DFT results

formula & symmetry & theory & atomic volume [Å3/atom] \\
\hline
Ir3TeI3Br4 & P3m1 & r2SCAN meta-GGA & 30 \\
monoclinic NHCl4 & P2_1/m & r²SCAN+D4 & 22 \\
hexagonal MnPdSi & P-62m & r2SCAN meta-GGA & 14 \\
tetragonal LiNi2Al & I4/mmm & r2SCAN meta-GGA & 11 \\
tetragonal Rb4Co2F11 & I4mm & r²SCAN+U & 17 \\
trigonal AgCl3 & P-3m1 & DFT (PBE) & 34 \\
monoclinic NiRhO(AsO4) & C2/c & r2SCAN meta-GGA & 12 \\
La2Ru3Rh & R-3m & DFT (PBEsol) & 18 \\